r2SCAN+U+rVV10 predicts that Ag₂HgMnCl₆ (space group #146) has a centre-to-centre layer separation in the crystal of 5.67 Å and a closest atomic contact between neighboring layers of 3.20 Å.